orthorhombic intermetallic Ir2Pt in #71 by hybrid DFT (HSE06) → average DOS within approximately ±0.2 eV of the Fermi level 0.885 states/eV per atom, average Fermi velocity 5.526 10⁵ m/s
hexagonal intermetallic Sc3IrGa2Al3 in #189 by WC → average DOS within approximately ±0.2 eV of the Fermi level 0.368 states/eV per atom
tetragonal TiLaBN in #129 by r²SCAN+rVV10 → average DOS within approximately ±0.2 eV of the Fermi level 0.481 states/eV per atom, spin polarisation of the electronic states near the Fermi level -23.19 %, largest single-site spin moment (m_max) 1.036 μB
tetragonal intermetallic ScPd2Zn3 in #99 by DFT-PBEsol → average DOS within approximately ±0.2 eV of the Fermi level 0.413 states/eV per atom